First-principles data

With r²SCAN, we obtain for BaCu (P6₃/mmc) a magnetic moment of 0.00 μB per atom. Calculations on Pb₂TiO₄ (P4₂/mbc) with r²SCANh yield a magnetic moment of 0.00 μB per atom. Calculations on ordered SnSb₀.₅As₀.₅ (R3̄m) with r²SCAN yield a magnetic moment of 0.00 μB per atom. Calculations on CaY2Te3 (Immm) with r²SCAN+rVV10 yield a magnetic moment of 0.00 μB per atom. With r²SCAN+rVV10, we obtain for MgIn₂Te₄ (magnesium indium telluride) (I4̄) a magnetic moment of 0.00 μB per atom. Calculations on Mg₂AlTaN₄ (Pmn2₁) with r²SCAN yield a magnetic moment of 0.00 μB per atom. Calculations on Co₇Ni₈Ga (Cmmm) with r²SCAN yield a magnetic moment of 1.11 μB per atom. Calculations on V5Si3 (I4/mcm) with r²SCAN yield a magnetic moment of 0.00 μB per atom. Calculations on ScSiO₂N (P6₃cm) with r²SCAN yield a magnetic moment of 0.00 μB per atom. With r²SCAN+rVV10, we obtain for double perovskite Cs2AgGaBr6 (Fm-3m) a magnetic moment of 0.00 μB per atom. With r²SCAN+rVV10, we obtain for Ge2SbAs3 (Pmc21) a magnetic moment of 0.00 μB per atom. Calculations on Li2BaIr (Cmcm) with optB86b-vdW yield a magnetic moment of 0.00 μB per atom.